Calculated properties

At the r2SCAN on HSE06 geometries level, an O_i-Ga_Si pair in 4H-SiC (4H polytype, charge 0, spin 1/2, on the quasi-cubic site of Si, about Cs symmetry, nucleus: C with 1 O at 1.35 Å and 2 Si at 1.81 Å, with the most spin) shows a net spin on the atom (in its Voronoi cell) of 0.660 electrons.

According to r2SCAN on HSE06 geometries, a Si_Hf-Mg_Hf pair in monoclinic HfO2 [P2_1/c, monoclinic] (charge -1, spin 1/2, about C1 symmetry, nucleus: Si with 5 O at 1.67 to 1.84 Å, part of the defect, 1.72 Å from the atom with the most spin) (remark: this charge is never the stable one) has a net spin on the atom (in its Voronoi cell) of -0.004 electrons.